Calculated properties

compound; space group; functional; remark; result
Ge4C; C2/m; PET-OMat-S (machine-learned potential); without LO-TO splitting; maximum zone-center phonon frequency (no LO-TO splitting) 619 1/cm
tetragonal GaAl4As4P; I-4m2, No. 119; r2SCAN meta-GGA; -; hole effective mass (harmonic mean over directions) 0.286 m_e
orthorhombic CaSnO2; Pmmn, No. 59; GGA-PBEsol; -; E_form -2.09 eV atom⁻¹
cubic MgTiCuZn; F-43m, No. 216; HISS; -; theoretical energy band gap 0.00 eV
BeCd3TeS3; R3m; GGA-PBEsol; -; bulk modulus B_0 60 GPa
rhombohedral Na2LiAu3C6; R32, No. 155; HISS; -; electron effective mass 0.32 m_e
Zr2RhHg; P4/mmm; PET-OMat-S (machine-learned potential); -; mean atomic volume 19.7 Å³ per atom
rhombohedral Pb2IrBiO6; R-3, No. 148; optB86b-vdW; doubtful: it includes the strain energy of another functional's geometry; E_form -1.18 eV atom⁻¹
tetragonal Cs2NaAsBr2Cl4; I4/mmm, No. 139; WC; -; electron effective mass 0.48 m_e
monoclinic KRbCaZn2Se4; Cm, No. 8; GGA-PBEsol; -; E_form -1.18 eV atom⁻¹
tetragonal MgCaGe2P4; I-4, No. 82; r2SCAN meta-GGA; -; "mass per unit volume 3.028 g/cm^3; average nearest-neighbour interatomic distance 2.409 angstrom; a-axis length 6.279 angstrom; lattice constant c 9.279 angstrom; average distance from the Ca site to its 4 nearest neighbors 2.809 angstrom"
tetragonal RuNiCu; P4mm, No. 99; HISS; -; theoretical energy band gap 0.00 eV